Calculated properties

CrGe2 in I4/mmm by r2SCAN meta-GGA → minimum optical phonon frequency ω_min at the Γ point (imaginary modes negative) 191.0 cm⁻¹
CsKHgF6 in P3m1 by HSE06 hybrid DFT → minimum optical phonon frequency ω_min at the Γ point (imaginary modes negative) -628.2 cm⁻¹